ZrSnS4 in No. 10, sheet, 4-layer / HSE03 / conduction band minimum below the vacuum level: 6.31 eV
ordered Mg0.5Cd0.5S in No. 156, (11-20) surface plane, film 8.1 angstroms in thickness / PBEsol / VBM depth below vacuum: 6.32 eV
ordered Ge1.5Si1.5N4 in No. 146, V(Ge)^{0}, cell size N_atoms = 28 / vdW-DF-cx / total magnetic moment per cell: 4 μ_B / maximum site-projected spin moment: 0.506 μ_B
YLuV2O8 in I-4 / PBE / crystal density: 5.803 g/cm3 / average distance from each atom to its closest neighbor: 1.839 Å / a: 5.030 Å / c-axis lattice parameter: 11.17 Å / average distance from Lu to its 8 nearest neighbors: 2.336 Å / average distance from Y to its 8 nearest neighbors: 2.373 Å
CoNiAl2 in No. 44, V(Co)^{0} (site 3 of 3), 24-atom cell, chemical potentials of the pure elements / LAK (remark: doubtful: it includes the strain energy of another functional's geometry) / ΔE_f: 1.13 eV
Co2NiPtSi8 in No. 139 / PET-OMat-S (machine-learned potential) / formation energy from the elements: -0.44 eV per atom
Cu5Ag3 in No. 139 / r²SCAN+D3(BJ)-ATM (remark: doubtful: the cell and its end members may not have kept one structure) / ΔH_mix from the Fm-3m end members Ag and Cu: 143.3 meV/atom
Mg2ZnO3 in No. 10, Al(Zn), substituted fraction x = 1/8 / PET-OMat-S (machine-learned potential) / substitutional energy: -1.94 eV